First-principles data

PET-OMat-S (machine-learned potential) predicts that hexagonal TaTiSi (No. 189) has a formation energy per atom of -0.63 eV per atom.

PBEsol predicts that rhombohedral HgBe₄SSe₄ (No. 160) has a formation energy per atom of -0.64 eV per atom.

r²SCAN gives HfNbCS (P-3m1) a formation energy per atom of -1.27 eV per atom.

r²SCAN predicts that Ir3Au5 (P4/mmm) has a formation energy per atom of 0.42 eV per atom.

r²SCAN gives monoclinic CaVO₂ (No. 12) a formation energy per atom of -2.68 eV per atom.

HSE06 gives hexagonal BaIrGa₂ (No. 194) (remark: doubtful: it includes the strain energy of another functional's geometry) a formation energy per atom of -0.58 eV per atom.

PET-OMAD-S (machine-learned potential) predicts that orthorhombic Cu₂HgSiSe₄ (No. 31) has a formation energy per atom of -0.28 eV per atom.

PBE predicts that orthorhombic Nb₃V₂Ga₄Sn₂ (No. 59) has a formation energy per atom of -0.06 eV per atom.